Computed values

Crystal	Space group	observed	Theory	Result
PdZrTe4	P2/m	-	r2SCAN+rVV10	density 6.90 g cm⁻³; energy above the convex hull of competing phases 121 meV atom⁻¹; energy of cohesion 3.99 eV/atom; density of states at the Fermi energy 0.44 per eV per atom
HfLi2O3	C2/c, #15	HfLi2O3 (Cc): density 6.54 g/cm³ (directly measured, not X-ray density)	r²SCAN	density 6.69 g cm⁻³; energy above the convex hull of competing phases -23 meV atom⁻¹; energy of cohesion 6.01 eV/atom
ThIrSi3	I4mm	-	r²SCAN	density 9.54 g cm⁻³; energy above the convex hull of competing phases -16 meV atom⁻¹; energy of cohesion 6.27 eV/atom; density of states at the Fermi energy 0.35 per eV per atom
LaSmThAl6	R3m	-	r²SCAN	density 5.46 g cm⁻³; energy above the convex hull of competing phases 39 meV atom⁻¹; density of states at the Fermi energy 0.38 per eV per atom
Pt2ThB2C	I4/mmm, #139	-	r²SCAN	density 13.63 g cm⁻³; energy above the convex hull of competing phases 33 meV atom⁻¹; energy of cohesion 6.93 eV/atom; density of states at the Fermi energy 0.42 per eV per atom
BiY3O4Br4	P4mm, #99	-	r²SCAN	density 5.59 g cm⁻³; energy of cohesion 5.33 eV/atom
Sc2CBr2	P3m1, #156	-	r2SCAN+rVV10	density 4.38 g cm⁻³; energy above the convex hull of competing phases 75 meV atom⁻¹; energy of cohesion 5.27 eV/atom
Pt5AgP	P4/mmm	-	r²SCAN	density 17.04 g cm⁻³; energy above the convex hull of competing phases 22 meV atom⁻¹; energy of cohesion 5.17 eV/atom; density of states at the Fermi energy 0.72 per eV per atom
Ni2IrGa2	Immm	-	LDA	density 12.34 g cm⁻³; density of states at the Fermi energy 0.47 per eV per atom
YLiK2F6	Fm-3m, #225	-	r²SCAN	density 3.25 g cm⁻³; energy above the convex hull of competing phases 56 meV atom⁻¹; energy of cohesion 4.86 eV/atom
AlTm2Si2	Immm, #71	-	r²SCAN	density 7.21 g cm⁻³; energy above the convex hull of competing phases -15 meV atom⁻¹; density of states at the Fermi energy 0.46 per eV per atom
AlPdAcSi2	I4mm, #107	-	r²SCAN	density 6.89 g cm⁻³; energy of cohesion 4.78 eV/atom; density of states at the Fermi energy 0.366 per eV per atom
ZrHfO4	P-1, #2	-	r²SCAN	density 7.92 g cm⁻³; energy of cohesion 7.67 eV/atom
BaLi2O2	I4/mcm, #140	-	r²SCAN	density 4.37 g cm⁻³; energy of cohesion 4.39 eV/atom
CeNiSi	I41md	-	r²SCAN	density 6.65 g cm⁻³; energy above the convex hull of competing phases 3 meV atom⁻¹; energy of cohesion 5.17 eV/atom; density of states at the Fermi energy 1.29 per eV per atom
Li2CN2	I4/mmm, #139	density 1.51 g/cm³ (tetragonal)	r²SCAN	density 1.54 g cm⁻³; energy above the convex hull of competing phases -366 meV atom⁻¹; energy of cohesion 4.83 eV/atom
Zr2Sn	I4/mmm	-	r²SCAN	density 7.30 g cm⁻³; energy of cohesion 5.41 eV/atom; density of states at the Fermi energy 0.686 per eV per atom
UO2(SO4)	P-1	UO2(SO4) (phase not stated): density 5.24 g/cm³	r2SCAN+rVV10	density 4.81 g cm⁻³; energy above the convex hull of competing phases 80 meV atom⁻¹; energy of cohesion 5.57 eV/atom
HfMgSc	P-3m1, #164	-	r²SCAN	density 5.86 g cm⁻³; energy above the convex hull of competing phases 37 meV atom⁻¹; energy of cohesion 4.02 eV/atom; density of states at the Fermi energy 0.91 per eV per atom
Ca2SbI	R-3m, #166	-	r2SCAN+rVV10	density 3.98 g cm⁻³; energy above the convex hull of competing phases 14 meV atom⁻¹; energy of cohesion 3.64 eV/atom
Ga2I3	P2_1/c, #14	-	r2SCAN+rVV10	density 4.70 g cm⁻³; energy above the convex hull of competing phases 9 meV atom⁻¹; energy of cohesion 2.52 eV/atom
Ac4Rh3P	Pm-3m	-	r2SCAN+rVV10	density 9.29 g cm⁻³; energy above the convex hull of competing phases 162 meV atom⁻¹; energy of cohesion 5.36 eV/atom; density of states at the Fermi energy 0.28 per eV per atom
ZrGaSe	I4/mmm, #139	-	r2SCAN+rVV10	density 6.98 g cm⁻³; energy above the convex hull of competing phases 36 meV atom⁻¹; energy of cohesion 5.00 eV/atom; density of states at the Fermi energy 0.39 per eV per atom
Zr3Ti2Si3	P63/mcm	-	r²SCAN	density 5.38 g cm⁻³; energy above the convex hull of competing phases -3 meV atom⁻¹; energy of cohesion 5.95 eV/atom; density of states at the Fermi energy 0.43 per eV per atom
Sc4C2PI	P-6m2	-	r2SCAN+rVV10	density 4.32 g cm⁻³; energy above the convex hull of competing phases 56 meV atom⁻¹; energy of cohesion 5.69 eV/atom; density of states at the Fermi energy 0.13 per eV per atom
ZrHf2TlS6	C2/m, #12	-	r²SCAN	density 5.22 g cm⁻³; energy above the convex hull of competing phases -5 meV atom⁻¹; energy of cohesion 5.47 eV/atom; density of states at the Fermi energy 0.31 per eV per atom
o'-P2O5	Pnma	density 2.93 g/cm³ (orthorhombic); P2O5 (phase not stated): cohesive energy 3385.8 kJ/mol (atomization enthalpy from thermochemical formation enthalpies)	r²SCAN	density 2.87 g cm⁻³; energy of cohesion 5.11 eV/atom
Ir3OsSr2	R-3m, #166	-	r²SCAN	density 13.70 g cm⁻³; energy of cohesion 5.67 eV/atom; density of states at the Fermi energy 0.77 per eV per atom
Al3MgU	Cmmm, #65	-	r²SCAN	density 5.64 g cm⁻³; energy of cohesion 3.73 eV/atom; density of states at the Fermi energy 0.61 per eV per atom
Re53Zr	P-6m2, #187	-	PBEsol	density 20.88 g cm⁻³; density of states at the Fermi energy 0.81 per eV per atom
half-Heusler PdLuSb	-	-	r2SCAN+rVV10	density 9.95 g cm⁻³; energy above the convex hull of competing phases -157 meV atom⁻¹; energy of cohesion 5.11 eV/atom
Pt2La2H	Amm2, #38	-	r2SCAN+rVV10	density 10.87 g cm⁻³; energy of cohesion 5.63 eV/atom; density of states at the Fermi energy 0.57 per eV per atom